rev-vdW-DF2 predicts that the band of the Hf-O stretch of OH bonded to Hf (the higher in wavenumber of 2 such; one mode per cell) at the reacting site before the step Hf-O-H* + SiMe3(NMe2) → Hf-O-SiMe3* + HNMe2 (earlier: HfCl4 binds at O-H and loses Cl as HCl, then H2O replaces the grafted group's Cl with OH, releasing HCl (three times)) on alpha-cristobalite SiO2 (101) surface carrying 4.9 × 10¹⁴ single silanols/cm² (1.6 nm² cell) (remark: such values missed their lab check in r2SCAN+rVV10; less sure, as it couples to atoms that were held) has an ω_harm of 681 cm-1.
PBEsol ΔSCF on HSE06 geometries gives a Ga atom (bonded to 2 O at 1.83 to 2.06 Å and 2 N at 1.90 Å; 2.0 Å from the defect's centre; 0.8 Å into the GaN from the interface at the Ga face (0001) of GaN) at an N vacancy (charge +3; 1.3 Å into the GaN from the interface at the Ga face (0001) of GaN) in a stack of SiO2/GaN stack with interfaces on the polar GaN faces (remark: atoms' shifts narrowly missed their lab check; one small model of the interface; includes a wider rearrangement of the stack; atoms move off their sites; not converged with the cell's size) a Ga 2p CLS vs. the mean BE in the defect-free GaN interior of 1.78 eV and an initial-state contribution to the Ga 2p core-level shift relative to the mean line position inside defect-free GaN of 1.47 eV.
finite-field PBEsol predicts that those unreacted Si-H bonds that were held in place (8 per cell) around the step Ge2H6(g) → GeH3* + GeH3* (at two bonded surface atoms (bare Si and bare Ge)) on otherwise H-covered Si(110) (1.3 nm² cell) (remark: not checked against measurements; the product may have lower forms; each bond is taken as a local mode) has a total integrated IR intensity of their stretching bands after the step (out-of-plane polarization) of 39 km/mol.
HSE06 on r2SCAN geometries gives a Ga atom (bonded to 4 O; 3.63 Å from the defect) at an O vacancy holding one H (charge -1; as H on metal; the missing O was bonded to 2 In, 1 Ga and 1 Zn; nearest metals Ga at 1.6 Å, In at 2.1 Å, In at 2.2 Å, Zn at 2.9 Å and Zn at 3.0 Å) in amorphous In-Ga-Zn oxide (In:Ga:Zn = 3:2:1) (remark: such values missed their lab check; a learned potential made the glass; it may ionize in a larger cell; metals trap two of the electrons, and in HSE06 such forms are almost never as stable as charge +1) a gallium-71 quadrupolar coupling C_Q of -10.9 MHz.
r2SCAN ΔSCF gives an In atom (with a share of the trapped electrons; neighbours O at 2.15, 2.22, 2.23 and 2.39 Å; nearest metal Zn at 2.69 Å; 3.71 Å from the defect) at an O vacancy (charge 0; the missing O was bonded to 3 In and 1 Zn; nearest metals In at 2.2 Å, In at 2.3 Å, Zn at 2.4 Å, Zn at 3.2 Å and Zn at 3.2 Å) in amorphous In-Ga-Zn oxide (In:Ga:Zn = 2:1:3) (remark: not checked against measurements; a learned potential made the glass; it may ionize in a larger cell; includes a lasting rearrangement of the glass) an In 3d BE shift vs. mean In BE of the defect-free film of -0.64 eV.
r2SCAN-D4//ωB97X-D3(BJ) predicts that gaseous VO (name: vanadium monoxide) has an EA (adiabatic) of 0.85 eV.
HSE06 on r2SCAN geometries predicts that an O atom (bonded to 1 In and 2 Zn; 3.17 Å from the defect) at an O vacancy (charge 0; the missing O was bonded to 2 In and 2 Ga; nearest metals Ga at 1.7 Å, In at 1.9 Å, Ga at 2.6 Å, In at 2.7 Å and Ga at 3.6 Å) in amorphous In-Ga-Zn oxide (In:Ga:Zn = 2:3:1) (remark: such values missed their lab check; a learned potential made the glass) has a ¹⁷O QCC (C_Q) of -5.48 MHz.
PBEsol predicts that the Co impurity on the (111) surface of iridium (Ir) in Fm-3m (unreconstructed, with the B step (close-packed, with a triangular microfacet), on the vicinal (332) surface with terraces 12.5 Å wide, one Co per 8.1 Å of step, with Co as an adatom on the terrace, in an hcp hollow) has a Δz above the unrelaxed top layer of the terrace of 1.64 angstrom and a shortest Co-Ir interatomic distance of 2.35 angstrom.
RPBE on r2SCAN geometries predicts that vacancy-mediated Be diffusion in vanadium mononitride (VN) in P-6m2 (on V's site, paired with a vacancy of V) (remark: the same calculation in r2SCAN missed its lab check; a structure wasn't relaxed in its final electronic state) has a diffusion activation energy at constant vacancy concentration of 1.33 eV.
TASK on r2SCAN geometries predicts that bulk InP (F-43m) in which 1.56% of the indium sites are occupied by aluminum (impurity density 3.1×10²⁰ cm⁻³) (periodic array of neutral dopants, at the undoped r2SCAN+rVV10 lattice, no spin-orbit coupling) (remark: not checked against measurements) has a v_doped/v_undoped (conduction band velocity, supercell folding corrected, at the filling level for one electron per dopant) of 0.99, a fraction of spectral weight remaining in the unfolded conduction band at the one-electron-per-dopant filling level of 99 %, a relative Al weight in conduction-band states at the one-electron-per-dopant filling level of 0.4 % and a conduction-band character from the original atom on the dopant site before substitution, at the one-electron-per-dopant Fermi level of 0.8 %.
DD-r2SCAN gives Ti at the Al position in aluminium nitride (AlN) (net spin 1 μB at charge 0 and 2 μB at charge -1) a ΔQ (0/-1) of 1.01 amu^½ Å and a maximum atomic displacement between charge states 0 and -1 of 0.11 angstrom.
PBEsol predicts that a single W adatom on Ru(0001) with Ge in a quarter of its top layer (remark: the added element's arrangement is assumed) has a minimum adatom–Ru distance in the ground-state adsorption geometry of 2.32 angstrom, a z_ad − z_top(clean) at the lowest-energy site of 1.54 angstrom, a Bader charge in the most favourable adsorption site of 0.46 e and an adatom spin moment magnitude (Hirshfeld) at the preferred adsorption site of 0.00 μ_B.
HSE06 gives a complex of C at the P position and Cd at the In position in indium(III) phosphide (InP) (charge -1, spin 1/2, about C3v symmetry, nucleus: In with 4 P at 2.56 to 2.57 Å, 6.24 Å from the atom with the most spin, mean of 3 alike) (remark: rough, as it's sensitive to the k-mesh; the isotropic part lacks core polarization) an A(¹¹⁵In) principal value (smallest in magnitude) of 2.03 MHz, an intermediate-magnitude principal value of the ¹¹⁵In hyperfine tensor of 2.51 MHz and a largest-magnitude principal value of the ¹¹⁵In hyperfine tensor of 10.5 MHz.
ωB97M-V/SMD//B3LYP-D4 with 12 explicit outer waters gives the equilibrium between [Ba(C2HO4)(H2O)7]⁺ + H2O and [Ba(C2O4)(H2O)8] + H⁺ in water (ligand, in any protonation state: oxalate) (remark: this method missed its lab check; the method's mean absolute error on like measurements is 1.6 log units) an acid dissociation exponent at 25 °C of 4.1 and a standard Gibbs free energy of reaction at 25 °C of 23.3 kJ/mol.
r2SCAN molecular dynamics gives the recoil ejection of NH from the surface of GaN(10-10) with every top-layer Ga capped by one OH group and every top-layer N capped by one H (kick along the outward normal to the group NH as a whole, which has 3 N-Ga bonds to the surface and whose N lies 2.22 Å below the highest atom, 0.99 nm² cell at 0 K) (remark: not checked against measurements; the threshold for a recoil of one of its atoms alone could be quite different) a threshold recoil energy of 8.20 eV and a ratio of threshold recoil energy to frozen-atom removal energy of 1.25.
r2SCAN gives anatase TiO2 (I41/amd) doped with Ge on 3.12% of the Ti sites (9.1×10²⁰ cm⁻³) (periodic array of neutral dopants, at the undoped r2SCAN lattice, no spin-orbit coupling) (remark: not checked against measurements) a v_doped/v_undoped (conduction band velocity, supercell folding corrected, at the filling level for one electron per dopant) of 0.97, a fraction of spectral weight remaining in the unfolded conduction band at the one-electron-per-dopant filling level of 92 %, a relative Ge weight in conduction-band states at the one-electron-per-dopant filling level of 0.0 % and a conduction-band character from the original atom on the dopant site before substitution, at the one-electron-per-dopant Fermi level of 3.0 %.
DD-PBE0 on HSE06 geometries gives a Si interstitial in 4H-carborundum (4H polytype, charge +1, spin 1/2, about C1 symmetry, nucleus: Si with 4 C at 1.87 to 1.89 Å, 2.93 Å from the atom with the most spin) (remark: this charge is never the stable one; probably depends on the cell's size; sensitive to the k-mesh; rough, as it's sensitive to the k-mesh; the isotropic part lacks core polarization) an isotropic hyperfine interaction with the ²⁹Si nucleus of -40.8 MHz and an A_dip(²⁹Si) (A∥ = A_iso + 2A_dip) of -1.20 MHz.
r2SCAN on r2SCAN+rVV10 geometries predicts that a surface Hf atom (bonded to 6 O, and to O of the adsorbate; 2.0 Å below the adsorbate-free surface's top heavy atom) beside intact adsorbed H2O on hydroxylated (-111) surface of monoclinic HfO2 (2.3 terminal OH/nm², 2.3 bridging OH/nm², 2.3 H2O/nm²) (coverage 0.76 per nm²) has a Bader charge on Hf in the ground state of 2.68 e and a Bader charge on core-ionised Hf, counting the hole's positive charge of 2.83 e.
r2SCAN gives trinickel silicide (Ni3Si) in Pm-3m (L12 structure, in shear on (111) along [11-2], other stresses relaxed) (remark: past the first instability in r2SCAN) a shortest Ni–Ni bond length at peak stress among bonds present in the unstrained crystal of 2.41 angstrom, a max. Ni-Ni interatomic distance at max. stress (zero-strain neighbor list) of 2.65 angstrom, a minimum Ni–Si distance at maximum stress among atoms that are neighbors in the unstrained crystal of 2.41 angstrom and a max. Ni-Si interatomic distance at max. stress (zero-strain neighbor list) of 2.65 angstrom.
rev-vdW-DF2 gives an ordered monolayer of the phosphonic acid C12H11O3P (R-PO(OH)2 → RPO3H* + H*, R = biphenyl-4-yl, H* on a surface anion) on bare wurtzite ZnO(10-10) (3.98 molecules per nm², 2 per cell) (remark: this kind of calculation missed its lab check; protons moved, so the layer isn't quite the equation's product) a film thickness from the topmost atom of the uncoated substrate to the topmost atom of the monolayer, ignoring hydrogen of 10.8 angstrom.
HSE06 gives Pb on Zr's site in monoclinic ZrO2 in P21/c (charge +1, spin 1/2, about C1 symmetry, nucleus: Pb with 7 O at 2.09 to 2.49 Å, part of the defect, 2.49 Å from the atom with the most spin) (remark: the isotropic part lacks core polarization) a smallest-magnitude principal value of the ²⁰⁷Pb hyperfine tensor of -453 MHz, a lead-207 (²⁰⁷Pb) principal hyperfine value, middle in size of -458 MHz and a largest-magnitude principal value of the ²⁰⁷Pb hyperfine tensor of -459 MHz.
PBEsol ΔSCF on r2SCAN geometries gives a complex of F at the O position and Hf at the Al position in α-aluminium oxide in R-3c (charge 0, atom: F with 2 Al at 1.82 to 1.86 Å, 1 Hf at 2.17 Å and 1 O at 2.31 Å, part of the defect) (remark: such values missed their lab check, which had only other elements) a ΔE_B(F 1s) relative to F_O (q = +1) of -1.24 eV.
ωB97M-V/C-PCM//B3LYP-D4 predicts that the aqueous cleavage of the Si-C bond of Si(OH)3-CH3 (a cluster model of a low-k organosilicate) by acid hydrolysis with H3O⁺ (no further explicit waters, etchant at 1 mol/L, direct path with no adduct) (remark: this method missed its lab check; with so few waters the separated reactants lie too high, so the etchant seems too reactive) has a Gibbs free energy of the first transition state (H transfer) relative to the separated reactants at 25 °C of 108.6 kJ/mol, a ΔG (separated reactants → intermediate, bond uncleaved, T = 25 °C) of 75.5 kJ/mol, a Gibbs energy of the second transition state relative to the separated reactants (Si-O forms and Si-C breaks, 25 °C) of 88.2 kJ/mol and a product-complex free energy at 25 °C, referenced to the free reactants of -54.3 kJ/mol.
RPBE on r2SCAN geometries predicts that Re migration by the interstitial mechanism in WN in Pm-3m (remark: not checked against measurements) has an activation energy for migration in three dimensions of 4.99 eV, a transition-state solution energy of Re, highest saddle, vs. elemental bulk Re of 6.64 eV, an energy of the true interstitial relative to the lowest-energy configuration, in which it occupies a host site of 0.19 eV and a direct interstitial hopping barrier (no intermediate substitutional configuration) of 8.89 eV.